PBEsol on r2SCAN+rVV10 geometries predicts that rutile-type TiO2 with 2 substitutional Al on the Ti sublattice and 1 vacancy on the O sublattice per 16-formula-unit cell (lowest arrangement found, (100) film at -2% biaxial strain, space group Cm, the ideal rutile cell's axes) (remark: this method missed its lab check; the rutile cell can't hold a distortion that may lower it) has an electronic dielectric constant along a of 6.28, a relative permittivity at optical frequencies for E ∥ b of 6.03 and an optical-frequency dielectric constant for E ∥ c of 7.62. HSE06 predicts that Cu at a substitutional site in silicon (overall spin moment 0 μB when the defect charge is -1, 1 μB when it is -2) (remark: the spin is unsure) has a (−/2−) double acceptor level above the valence band of 0.96 eV and a (−/2−) double acceptor level below the conduction band of 0.18 eV. In experiments on Si (Fd-3m), the defect level below the conduction band is 0.16 eV (for Cu, double acceptor, substitutional). r2SCAN gives a Ga atom (bonded to 4 O; 3.86 Å from the defect) at an O vacancy (charge 0; the missing O was bonded to 1 In, 1 Ga and 1 Zn; nearest metals In at 1.5 Å, Zn at 1.7 Å, Ga at 2.7 Å, Zn at 2.9 Å and Zn at 3.5 Å) in a-InGaZnO4 at a low density of 4.75 g/cm³ (remark: such values missed their lab check; a learned potential made the glass; includes a lasting rearrangement of the glass) a ⁷¹Ga C_Q of -17.6 MHz and an asymmetry η_Q of the quadrupole coupling tensor of 0.69. PBEsol gives the band of the scissor of NH2 bonded to Si (one mode per cell) at the reacting site before the step N-H* + SiMe3(NMe2) → N-SiMe3* + HNMe2 on NH2-terminated α-cristobalite SiO2(101) (4.9 NH2/nm²) (lateral cell size 1.6 nm²) (remark: not checked against measurements; one of several forms of this termination) an out-of-plane IR intensity per cell of 26 km/mol. LAK + Boltzmann transport with a constant mean free path predicts that Ni3Pb2S2 [R-3m] (r2SCAN structure) (remark: the same calculation in r2SCAN missed its lab check) has a weak-field ordinary Hall coefficient at 295 K with the magnetic field along the a axis of -2.85 ×10⁻¹⁰ m³/C, a low-field ordinary R_H (295 K, H ∥ c) of -6.48 ×10⁻¹⁰ m³/C and an ordinary Hall coefficient R_0 in the weak-field limit at 295 K, averaged over directions (negative for electron-like carriers) of -4.06 ×10⁻¹⁰ m³/C. HSE06 + Boltzmann transport with a constant mean free path gives δ-zirconium dihydride [Fm-3m] (crystal structure from r2SCAN) (remark: the same calculation in r2SCAN missed its lab check; the lattice has imaginary phonons at 295 K in one or more functionals) a Hall carrier density at 295 K from the absolute value of the average Hall coefficient of 2.91 ×10²² cm⁻³ and a μ_H(295 K) per nm of mean free path of 1.60 cm² V⁻¹ s⁻¹. r2SCAN+rVV10 predicts that one Co atom on free-standing monolayer 1H-WSe2 with O in place of one Se of the upper face (at its deepest site) has a minimum Co–Se distance of 2.30 angstrom. r2SCAN predicts that interstitial F diffusion in germanium (path: the lowest for long-range travel, charge -1) (remark: this method missed its lab check) has a migration barrier at a hydrostatic volumetric strain of -1.5% of 0.680 eV, a migration barrier at a hydrostatic volumetric strain of +1.5% of 0.645 eV, a minimum hopping barrier among orientations at ε_biaxial = -2% in the (001) plane of 0.684 eV, a minimum hopping barrier among orientations at ε_biaxial = +2% in the (001) plane of 0.623 eV, a lowest migration barrier over all orientations with uniaxial stress along [110] giving -1% strain of 0.637 eV and a lowest migration barrier over all orientations with uniaxial stress along [110] giving +1% strain of 0.622 eV.